First-principles data

transition-state theory on optB88-vdW//r2SCAN+rVV10 run on clean W(110) surface, reaction Mo(MeCp)(CO)2(NO) → O* + C8H7MoNO2* (Mo(MeCp)(CO)2(NO) = dicarbonyl(methylcyclopentadienyl)(nitrosyl)molybdenum) at a full inhibitor layer of acetylacetone (enol) (bound by Hacac → C5H7O2* + ½ H2; 2.7 per nm²), lateral cell area 1.48 nm², under 10 Pa of gas (remark: not checked against measurements; a spectator ligand has slipped on or left its metal; from a constrained structure, not a true saddle; the top may be a constrained point on the way into the layer; with estimated vibrations) finished: log10 of the net rate per site in s⁻¹, ignoring competing reactions (150 °C) = -8.3, log10 of the net rate per site in s⁻¹, ignoring competing reactions (250 °C) = -7.6, log10 of the net rate per site in s⁻¹, ignoring competing reactions (350 °C) = -7.4
transition-state theory on HSE06-D3(BJ)//r2SCAN+rVV10 run on amorphous Al2O3 with 7.2 OH/nm², reaction O-H* + MoO2Cl2 → O-MoO2Cl* + HCl at a full inhibitor layer of 1-octanethiol (bound by OctSH + OH* → C8H17S* + H2O; 4.5 per nm²), lateral cell area 1.11 nm², under 10 Pa of gas (remark: not checked against measurements; an unconfirmed saddle; one patch of a glass that a learned potential made; the separated products may be too high; the slab has a lower form; with estimated vibrations) finished: log10 of the net rate per site in s⁻¹, ignoring competing reactions (250 °C) = -10.4, log10 of the net rate per site in s⁻¹, ignoring competing reactions (400 °C) = -8.1, log10 of the net rate per site in s⁻¹, ignoring competing reactions (550 °C) = -6.6
transition-state theory on ωB97M-V//r2SCAN+rVV10 run on amorphous TiO2 with 4.1 OH/nm², reaction O-H* + HfCl4 → O-HfCl3* + HCl at a full inhibitor layer of butylphosphonic acid (bound by BuPO3H2 + OH* → PC4H10O3* + H2O; 3.4 per nm²), less one molecule per cell,, lateral cell area 1.46 nm², under 10 Pa of gas (remark: not checked against measurements; from a constrained structure, not a true saddle; one patch of a glass that a learned potential made; the products lie above the transition state; the reference layer relaxed to a lower form; with estimated vibrations) finished: log10 of the net rate per site in s⁻¹, ignoring competing reactions (150 °C) = -15.9, log10 of the net rate per site in s⁻¹, ignoring competing reactions (250 °C) = -10.0, log10 of the net rate per site in s⁻¹, ignoring competing reactions (350 °C) = -7.3
transition-state theory on ωB97M-V//r2SCAN+rVV10 run on amorphous SiO2 with 4.1 OH per nm², reaction C7H18NO2Si* + H* → C3H9N + C4H10O2Si* at a full inhibitor layer of (3-aminopropyl)triethoxysilane (bound by APTES + H* → SiC7H18NO2* + C2H6O; 1.4 per nm²), 1.45 nm² cell (remark: r2SCAN+rVV10 missed its lab check on layers' densities and losses; a higher saddle may lie on the way; one patch of a glass that a learned potential made; the saddle covers only part of the step; the slab has a lower form) finished: log10 of the net rate per site in s⁻¹, ignoring competing reactions (150 °C) = -17.1, log10 of the net rate per site in s⁻¹, ignoring competing reactions (250 °C) = -11.2, log10 of the net rate per site in s⁻¹, ignoring competing reactions (350 °C) = -7.1, log10 of the net rate per site in s⁻¹, ignoring competing reactions (450 °C) = -4.2
transition-state theory on optB88-vdW//r2SCAN+rVV10 run on native copper oxide modeled as Cu2O(100) with 5.6 bridging OH nm⁻², reaction O-H* + WF6 → O-WF5* + HF, lateral cell area 1.43 nm², under 10 Pa of gas (remark: r2SCAN+rVV10 missed its lab check on sticking probabilities) finished: log10 of the net rate per site in s⁻¹, ignoring competing reactions (150 °C) = 0.1, log10 of the net rate per site in s⁻¹, ignoring competing reactions (250 °C) = 0.1, log10 of the net rate per site in s⁻¹, ignoring competing reactions (350 °C) = 0.0, log10 of the net rate per site in s⁻¹, ignoring competing reactions (450 °C) = 0.0
transition-state theory on rev-vdW-DF2//r2SCAN+rVV10 run on native cobalt oxide, modelled as wurtzite CoO(0001) with 5.7 bridging OH/nm², reaction [C5H7O2]* + MoCl5 → Cl* + [C5H7O2]MoCl4* at a full inhibitor layer of acetylacetone (enol) (bound by Hacac + OH* → C5H7O2* + H2O; 2.8 per nm²), less one molecule per cell,, lateral cell area 1.40 nm², under 10 Pa of gas (remark: not checked against measurements; in the adsorbed product the ligand only bridges to the surface; its electronic state is in doubt; other bonds change too; the product can fall back, so it assumes a further step that takes 1 s; this method nearly closes the oxide's gap; with estimated vibrations) finished: log10 of the net rate per site in s⁻¹, ignoring competing reactions (250 °C) = -10.6, log10 of the net rate per site in s⁻¹, ignoring competing reactions (400 °C) = -8.1, log10 of the net rate per site in s⁻¹, ignoring competing reactions (550 °C) = -6.5
transition-state theory on optB88-vdW//r2SCAN+rVV10 run on clean Ru(0001) surface, reaction AlEt3 → AlEt2* + Et* (AlEt3 = triethylaluminium) at a full inhibitor layer of aniline (bound by aniline → C6H6N* + ½ H2; 1.9 per nm²), less one molecule per cell,, lateral cell area 1.57 nm², under 10 Pa of gas (remark: not checked against measurements; an unconfirmed saddle; the product can fall back, so it assumes a further step that takes 1 s; with estimated vibrations) finished: log10 of the net rate per site in s⁻¹, ignoring competing reactions (150 °C) = 2.4, log10 of the net rate per site in s⁻¹, ignoring competing reactions (250 °C) = 2.0, log10 of the net rate per site in s⁻¹, ignoring competing reactions (350 °C) = 1.6
transition-state theory on rev-vdW-DF2//r2SCAN+rVV10 run on clean TiN(100), reaction HexSH → C6H13S* + H* (by S-H scission, with the H going to the surface's N; HexSH = hexanethiol), lateral cell area 1.16 nm², under 10 Pa of gas (remark: this method missed its lab check on sticking probabilities; crowded by its periodic images; the product can fall back, so it assumes a further step that takes 1 s) finished: log10 of the net rate per site in s⁻¹, ignoring competing reactions (150 °C) = -2.2, log10 of the net rate per site in s⁻¹, ignoring competing reactions (250 °C) = -4.6, log10 of the net rate per site in s⁻¹, ignoring competing reactions (350 °C) = -6.3, log10 of the net rate per site in s⁻¹, ignoring competing reactions (450 °C) = -7.4
transition-state theory on HSE06-D3(BJ)//r2SCAN+rVV10 run on a-Si3N4 slab terminated by NH2 (4.3 nm⁻²) and NH (4.3 nm⁻²), reaction [C5H7O2]* + HfI4 → I* + [C5H7O2]HfI3 at a full inhibitor layer of acetylacetone (enol) (bound by Hacac + NH2* → C5H7O2* + NH3; 3.4 per nm²), less one molecule per cell,, lateral cell area 1.16 nm², under 10 Pa of gas (remark: not checked against measurements; its edge-sharing tetrahedra may be unusually reactive; one patch of a glass that a learned potential made; the slab has a lower form; with estimated vibrations) finished: log10 of the net rate per site in s⁻¹, ignoring competing reactions (150 °C) = -12.0, log10 of the net rate per site in s⁻¹, ignoring competing reactions (250 °C) = -7.2, log10 of the net rate per site in s⁻¹, ignoring competing reactions (350 °C) = -4.4
transition-state theory on rev-vdW-DF2//r2SCAN+rVV10 run on amorphous HfO2 with 6.7 OH per nm², reaction [C6H5N]H* + Ru(EtCp)2 → [C6H5N]Ru(EtCp)* + EtCpH (Ru(EtCp)2 = bis(ethylcyclopentadienyl)ruthenium) at a full inhibitor layer of aniline (bound by aniline + OH* → C6H6N* + H2O; 4.2 per nm²), less one molecule per cell,, 1.19 nm² cell, gas at 10 Pa (remark: not checked against measurements; one patch of a glass that a learned potential made; with estimated vibrations) finished: log10 of the net rate per site in s⁻¹, ignoring competing reactions (150 °C) = -27.6, log10 of the net rate per site in s⁻¹, ignoring competing reactions (250 °C) = -22.7, log10 of the net rate per site in s⁻¹, ignoring competing reactions (350 °C) = -19.3
transition-state theory on r2SCAN+rVV10 run on clean Cu(111) surface, reaction Hf(NMe2)4 → C8H23HfN4* + H* (by C-H scission; Hf(NMe2)4 = tetrakis(dimethylamido)hafnium) at a full inhibitor layer of iodoethane (bound by EtI → C2H5* + I*; 2.7 per nm²), less one molecule per cell,, lateral cell area 1.48 nm², under 10 Pa of gas (remark: not checked against measurements; an unconfirmed saddle; assumes that the H is carried off; with estimated vibrations) finished: log10 of the net rate per site in s⁻¹, ignoring competing reactions (150 °C) = -1.3, log10 of the net rate per site in s⁻¹, ignoring competing reactions (250 °C) = -2.1, log10 of the net rate per site in s⁻¹, ignoring competing reactions (350 °C) = -2.6
transition-state theory on r2SCAN+rVV10 run on clean Mo(110) surface, reaction SiH3(NiPr2) → SiH2(NiPr2)* + H* (SiH3(NiPr2) = (diisopropylamino)silane) at a full inhibitor layer of butanethiol (bound by BuSH → C4H9S* + ½ H2; 5.9 per nm²), less one molecule per cell,, lateral cell area 1.54 nm², under 10 Pa of gas (remark: not checked against measurements; from a constrained structure, not a true saddle; other bonds change too; the top may be a constrained point on the way into the layer; with estimated vibrations) finished: log10 of the net rate per site in s⁻¹, ignoring competing reactions (150 °C) = -11.4, log10 of the net rate per site in s⁻¹, ignoring competing reactions (250 °C) = -9.6, log10 of the net rate per site in s⁻¹, ignoring competing reactions (350 °C) = -8.3